DFT results

- BaMnIrAs₂ [I4̄m2]: SevenNet-0 (machine-learned potential) (remark: not the ground state) C44 17.23 GPa, Poisson's ratio (Voigt–Reuss–Hill average) 0.330, longitudinal wave velocity of the polycrystalline aggregate 3.191 km/s, transverse wave speed cT in a polycrystalline solid 1.606 km/s, Debye temperature ΘD from the average sound velocity 191.7 K
- CaY₈ [I4/mmm]: PET-MAD-S 1.6 (machine-learned potential) C44 23.80 GPa, Poisson's ratio (Voigt–Reuss–Hill average) 0.291, longitudinal wave velocity of the polycrystalline aggregate 3.622 km/s, transverse wave speed cT in a polycrystalline solid 1.967 km/s, Debye temperature ΘD from the average sound velocity 201.9 K
- AgCuAl₄ [P3m1]: GGA-PBEsol C44 51.49 GPa, Poisson's ratio (Voigt–Reuss–Hill average) 0.302, longitudinal wave velocity of the polycrystalline aggregate 5.620 km/s, transverse wave speed cT in a polycrystalline solid 2.990 km/s, Debye temperature ΘD from the average sound velocity 400.1 K
- Ti₄MoC₅ [R3̄m]: SevenNet-0 (machine-learned potential) C44 155.6 GPa, Poisson's ratio (Voigt–Reuss–Hill average) 0.296
- WPt₂Cu [P4/mmm]: PET-MAD-S 1.6 (machine-learned potential) C44 134.5 GPa, Poisson's ratio (Voigt–Reuss–Hill average) 0.279, longitudinal wave velocity of the polycrystalline aggregate 4.423 km/s, transverse wave speed cT in a polycrystalline solid 2.450 km/s, Debye temperature ΘD from the average sound velocity 333.5 K
- CsSr₂O₆I [R3]: GGA-PBEsol C44 20.45 GPa, Poisson's ratio (Voigt–Reuss–Hill average) 0.346, longitudinal wave velocity of the polycrystalline aggregate 4.283 km/s, transverse wave speed cT in a polycrystalline solid 2.079 km/s, Debye temperature ΘD from the average sound velocity 266.2 K
- Fe₄Ni₅ [I4/mmm]: EAM (force field) C44 219.1 GPa, Poisson's ratio (Voigt–Reuss–Hill average) 0.285, longitudinal wave velocity of the polycrystalline aggregate 7.120 km/s, transverse wave speed cT in a polycrystalline solid 3.906 km/s, Debye temperature ΘD from the average sound velocity 592.4 K
- SrZn4Ge3 [P4/mmm]: PET-MAD-S 1.6 (machine-learned potential) C44 45.64 GPa, Poisson's ratio (Voigt–Reuss–Hill average) 0.294
- Cr₂SbTe₆ [P3̄1m]: MACE-MPA-0 (machine-learned potential) (remark: not the ground state) C44 11.38 GPa, Poisson's ratio (Voigt–Reuss–Hill average) 0.354, longitudinal wave velocity of the polycrystalline aggregate 2.837 km/s, transverse wave speed cT in a polycrystalline solid 1.350 km/s, Debye temperature ΘD from the average sound velocity 147.4 K
- SrNi₄O₈ [R3̄m]: r²SCAN (remark: doubtful: the cell is unstable against strain in DFT) C44 23.95 GPa, Poisson's ratio (Voigt–Reuss–Hill average) 0.290
- TiIrO4 [I41md]: SevenNet-0 (machine-learned potential) C44 65.07 GPa, Poisson's ratio (Voigt–Reuss–Hill average) 0.373, longitudinal wave velocity of the polycrystalline aggregate 6.268 km/s, transverse wave speed cT in a polycrystalline solid 2.821 km/s, Debye temperature ΘD from the average sound velocity 425.9 K
- FeCoPt [P-6m2]: EAM (force field) C44 27.57 GPa, Poisson's ratio (Voigt–Reuss–Hill average) 0.381, longitudinal wave velocity of the polycrystalline aggregate 4.659 km/s, transverse wave speed cT in a polycrystalline solid 2.041 km/s, Debye temperature ΘD from the average sound velocity 301.3 K